Simulation summary

At the r²SCAN+rVV10 level, NaLi5Au3Sn3 (#156) shows a density of 7.91 g/cm³, an energy above competing phases of 14 meV/atom, a cohesive energy of 3.08 eV/atom and a states at Fermi level of 0.27 per eV per atom.
At the r2SCAN meta-GGA level, KCuIr2S4 (P-3m1) shows a density of 6.63 g/cm³, an energy above competing phases of 34 meV/atom and a cohesive energy of 4.47 eV/atom.
At the r2SCAN meta-GGA level, Fe2Pd2Pt (#83) shows a density of 12.24 g/cm³, an energy above competing phases of 36 meV/atom, a cohesive energy of 4.83 eV/atom and a states at Fermi level of 0.66 per eV per atom.
According to r2SCAN meta-GGA, Mo2Be3Si (P4332) has a density of 6.28 g/cm³, an energy above competing phases of 14 meV/atom, a cohesive energy of 4.93 eV/atom and a states at Fermi level of 0.46 per eV per atom.
At the r2SCAN meta-GGA level, Ba4Mo3O12(SeO3) (#1) shows a density of 4.81 g/cm³, an energy above competing phases of 29 meV/atom and a cohesive energy of 5.63 eV/atom.
At the DFT (PBEsol) level, MgTi2N3 (P-3m1) shows a density of 4.71 g/cm³, an energy above competing phases of -3 meV/atom and a states at Fermi level of 0.25 per eV per atom.
According to r²SCAN+rVV10, Si2O3Cl2 (#5) has a density of 2.16 g/cm³, an energy above competing phases of 30 meV/atom and a cohesive energy of 5.44 eV/atom.
According to r2SCAN meta-GGA, Sr2TaO3N (Imm2) has a density of 6.70 g/cm³ and a cohesive energy of 6.30 eV/atom.
At the r2SCAN meta-GGA level, ordered Ge0.025Si0.975C (#156) shows a density of 3.29 g/cm³, an energy above competing phases of 28 meV/atom and a cohesive energy of 6.40 eV/atom.
According to r2SCAN meta-GGA, Co12Zn3GaN3 (#166) has a density of 8.42 g/cm³, an energy above competing phases of 94 meV/atom, a cohesive energy of 4.13 eV/atom and a states at Fermi level of 0.46 per eV per atom.
According to r²SCAN+U, Ca3MoO6 (R-3) has a density of 3.76 g/cm³ and an energy above competing phases of -3 meV/atom.
At the r²SCAN+rVV10 level, Ag2MnGaSe4 (#82) shows a density of 5.54 g/cm³, an energy above competing phases of 54 meV/atom, a cohesive energy of 3.43 eV/atom and a states at Fermi level of 0.40 per eV per atom.
According to r2SCAN meta-GGA, Ni26Pt6Ge30BAs (#6) has a density of 9.34 g/cm³, an energy above competing phases of 28 meV/atom, a cohesive energy of 4.67 eV/atom and a states at Fermi level of 0.27 per eV per atom.
At the r2SCAN meta-GGA level, PdO2 (C2/m) shows a density of 6.72 g/cm³, an energy above competing phases of 15 meV/atom and a cohesive energy of 3.69 eV/atom. When PdO2 (rutile, P42/mnm) is measured, the density is 7.44 g/cm³ (powder, pycnometric).
At the r²SCAN+rVV10 level, HgOS (#166) shows a density of 6.36 g/cm³, an energy above competing phases of 27 meV/atom and a cohesive energy of 2.91 eV/atom.
According to r2SCAN meta-GGA, Rh5AgSn2 (#123) has a density of 11.47 g/cm³, an energy above competing phases of 74 meV/atom, a cohesive energy of 4.79 eV/atom and a states at Fermi level of 0.79 per eV per atom.
According to r2SCAN meta-GGA, Li2YCuP2 (P3m1) has a density of 4.14 g/cm³, an energy above competing phases of 1 meV/atom and a cohesive energy of 4.04 eV/atom.
At the r2SCAN meta-GGA level, Ti4MoN4 (#87) shows a density of 6.10 g/cm³, an energy above competing phases of 98 meV/atom, a cohesive energy of 6.46 eV/atom and a states at Fermi level of 0.29 per eV per atom.
At the r2SCAN meta-GGA level, Cu2CdSiTeSe3 (#8) shows a density of 5.53 g/cm³, an energy above competing phases of 21 meV/atom and a cohesive energy of 3.32 eV/atom.
According to r2SCAN meta-GGA, Mg2RhAl (#194) has a density of 4.25 g/cm³, an energy above competing phases of 70 meV/atom, a cohesive energy of 3.62 eV/atom and a states at Fermi level of 0.59 per eV per atom.
At the r2SCAN meta-GGA level, Zr3SnO (Cmcm) shows a density of 7.45 g/cm³, an energy above competing phases of 98 meV/atom, a cohesive energy of 6.05 eV/atom and a states at Fermi level of 0.56 per eV per atom.
At the r²SCAN+rVV10 level, Cu3In3Al2As2Se6 (#217) shows a density of 5.30 g/cm³, an energy above competing phases of 27 meV/atom and a cohesive energy of 3.69 eV/atom.
At the r²SCAN+rVV10 level, V4W3MoO22 (P1) shows a density of 5.25 g/cm³ and a cohesive energy of 6.14 eV/atom.
At the r2SCAN meta-GGA level, AgAl6O9 (#10) shows a density of 3.99 g/cm³, an energy above competing phases of 116 meV/atom, a cohesive energy of 6.11 eV/atom and a states at Fermi level of 0.02 per eV per atom.
According to BEEF-vdW, ZnAl3GeN5 (#8) has a density of 4.31 g/cm³ and an energy above competing phases of 22 meV/atom.
At the r²SCAN+rVV10 level, CsLuO2 (P63/mmc) shows a density of 8.06 g/cm³, an energy above competing phases of -25 meV/atom and a cohesive energy of 5.68 eV/atom. Experiment gives CsLuO2 (phase not stated) a density of 7.8 g/cm³.
At the r2SCAN meta-GGA level, SiC (Pnma) shows a density of 3.14 g/cm³ and a cohesive energy of 6.37 eV/atom. Experimentally, SiC (phase not stated) has a density of 3.21 g/cm³ (pore-free) and a cohesive energy of 283 kcal/mol (heat of vaporization).
At the DFT (PBEsol) level, V14N15 (#187) shows a density of 6.34 g/cm³, an energy above competing phases of 49 meV/atom and a states at Fermi level of 0.23 per eV per atom.
According to r2SCAN meta-GGA, ThMnAsN (#129) has a density of 8.20 g/cm³, an energy above competing phases of -167 meV/atom and a cohesive energy of 5.64 eV/atom.
According to r2SCAN meta-GGA, KBa7Bi3Se3 (#146) has a density of 5.63 g/cm³, an energy above competing phases of 61 meV/atom and a cohesive energy of 3.69 eV/atom.
At the r2SCAN meta-GGA level, Pd3Se (#63) shows a density of 9.93 g/cm³, an energy above competing phases of 20 meV/atom, a cohesive energy of 3.90 eV/atom and a states at Fermi level of 0.26 per eV per atom.
According to r2SCAN meta-GGA, MgCrO4 (#62) has a density of 3.06 g/cm³, an energy above competing phases of 50 meV/atom and a cohesive energy of 4.99 eV/atom.